Simulation summary

DFT-r2SCAN gives orthorhombic VRuAs [Pnma] a plasma frequency of 0.79 eV, a root-mean-square Fermi velocity of 1.64 ×10⁵ m/s, a bulk resistivity × electron mean free path of 137 ×10⁻¹⁶ Ω m², a ħω_p,min of 0.74 eV, a largest principal plasma frequency of 0.85 eV and a resistivity × MFP along the best axis of 120 ×10⁻¹⁶ Ω m².
DFT-r2SCAN gives monoclinic Li3PaU2S6 [C2/m] a plasma frequency of 1.25 eV, a root-mean-square Fermi velocity of 2.27 ×10⁵ m/s, a bulk resistivity × electron mean free path of 72.9 ×10⁻¹⁶ Ω m², a ħω_p,min of 0.19 eV, a largest principal plasma frequency of 1.53 eV and a resistivity × MFP along the best axis of 49.0 ×10⁻¹⁶ Ω m².
DFT-r2SCAN gives Ca4CuIn [C2/c] a plasma frequency of 2.43 eV, a root-mean-square Fermi velocity of 3.40 ×10⁵ m/s, a bulk resistivity × electron mean free path of 31.1 ×10⁻¹⁶ Ω m², a ħω_p,min of 2.37 eV, a largest principal plasma frequency of 2.56 eV and a resistivity × MFP along the best axis of 28.6 ×10⁻¹⁶ Ω m².
DFT-r2SCAN gives monoclinic NiGeTe [P2_1/c] a plasma frequency of 2.20 eV, a root-mean-square Fermi velocity of 3.89 ×10⁵ m/s, a bulk resistivity × electron mean free path of 41.6 ×10⁻¹⁶ Ω m², a ħω_p,min of 2.05 eV, a largest principal plasma frequency of 2.32 eV and a resistivity × MFP along the best axis of 37.1 ×10⁻¹⁶ Ω m².